* tetragonal Ba₂GaAl₄Si₃ (barium gallium aluminum silicide) [No. 115], neutral aluminum vacancy (site 3 of 3), 40-atom cell, from the pure elements: HSE06 hybrid DFT (remark: doubtful: it includes the strain energy of another functional's geometry) formation energy 0.69 eV
* orthorhombic Ga₆NP₅ [No. 21], neutral native phosphorus interstitial, 24-atom cell, from the pure elements: DFT (PBEsol) formation energy 2.60 eV
* NbIrCo4 [F-43m], neutral Nb vacancy, 24-atom cell, from the pure elements: r2SCAN+rVV10 (remark: doubtful: it includes the strain energy of another functional's geometry) formation energy 4.12 eV
* tetragonal intermetallic MgCrPd₆ [No. 123], neutral magnesium vacancy, 32-atom cell, from the pure elements: PET-OMat-S (machine-learned potential) formation energy 3.14 eV